DFT results

Ni5Ga3 in Cmmm (+2% uniaxial strain along [100]) was studied in PET-OMat-S (machine-learned potential), where its strain energy equals 1.349 meV atom⁻¹ and its σ (uniaxial, tension positive) equals 1.888 GPa.
chalcopyrite BeGeP₂ (uniaxial strain ∥ [001]: -3%) was studied in PET-OMat-S (machine-learned potential), where its strain energy equals 5.671 meV atom⁻¹ and its σ (uniaxial, tension positive) equals -3.373 GPa.
Within PBE, monoclinic Sc₂InAlGaN₅ in Cm (under biaxial strain of +3% in the (001) plane, other dimensions fixed) (remark: doubtful) is found to have a strain energy of 26.58 meV atom⁻¹.
Within PBE, SnGeSi2O8 in P1 (-3% biaxial strain in the (001) plane) is found to have a strain energy of 6.883 meV atom⁻¹ and an average in-plane normal stress (+ tensile, − compressive) of -1.836 GPa.
orthorhombic AgCuHgI₄ in P222 (+1.6% (100) biaxial strain) was studied in GFN1-xTB (tight binding), where its strain energy equals 1.339 meV atom⁻¹ and its average in-plane normal stress (+ tensile, − compressive) equals 0.363 GPa.
tetragonal Ba₂SnTiO₆ in P4/mmm (under biaxial strain of +1% in the (110) plane, other dimensions fixed) was studied in rigid-ion Morse (force field), where its strain energy equals 3.133 meV atom⁻¹ and its average in-plane normal stress (+ tensile, − compressive) equals 3.643 GPa.
Within MACE-MPA-0 (machine-learned potential), NbMnCoAl in F-43m (-1.5% biaxial strain in the (001) plane) is found to have a strain energy of 5.290 meV atom⁻¹ and an average in-plane normal stress (+ tensile, − compressive) of -4.258 GPa.
trigonal CoAg₂Al₃ in P3m1 (ε = -3% along [11̄00], all other strain components zero) was studied in MACE-MPA-0 (machine-learned potential), where its strain energy equals 6.821 meV atom⁻¹ and its σ (uniaxial, tension positive) equals -4.992 GPa.
alpha-tin monoxide in P4/nmm (+1.5% (001) biaxial strain) was studied in optB88-vdW, where its strain energy equals 3.803 meV atom⁻¹ and its average in-plane normal stress (+ tensile, − compressive) equals 2.024 GPa.
Within PET-OMat-S (machine-learned potential), B3 zinc oxide (-1.5% (111) biaxial strain) is found to have a strain energy of 3.959 meV atom⁻¹ and an average in-plane normal stress (+ tensile, − compressive) of -3.473 GPa.
Within WC, A7 antimony (under biaxial strain of +2.25% in the (0001) plane, other dimensions fixed) is found to have a strain energy of 11.55 meV atom⁻¹ and an average in-plane normal stress (+ tensile, − compressive) of 2.629 GPa.
monoclinic Ge₅Si₃ in Cm (+3% (001) biaxial strain) was studied in PBEsol, where its strain energy equals 18.33 meV atom⁻¹ and its average in-plane normal stress (+ tensile, − compressive) equals 4.282 GPa.
Within PBE+D3, cubic Cs₂LiBiBr₆ in Fm3̄m (uniaxial strain ∥ [111]: +1%) is found to have a strain energy of 0.390 meV atom⁻¹ and a σ (uniaxial, tension positive) of 0.306 GPa.
cubic cesium lead bromide (uniaxial strain ∥ [110]: -1.5%) was studied in PET-OMAD-S (machine-learned potential), where its strain energy equals 0.270 meV atom⁻¹ and its σ (uniaxial, tension positive) equals -0.149 GPa.
Within GFN1-xTB (tight binding), Pb6SeTe5 in P-3m1 (+2% uniaxial strain along [11-20]) is found to have a strain energy of 1.962 meV atom⁻¹ and a σ (uniaxial, tension positive) of 1.083 GPa.
monoclinic PdNiGe₂ in P2₁/m (+2% (001) biaxial strain) was studied in PET-OMAD-S (machine-learned potential), where its strain energy equals 6.321 meV atom⁻¹ and its average in-plane normal stress (+ tensile, − compressive) equals 3.388 GPa.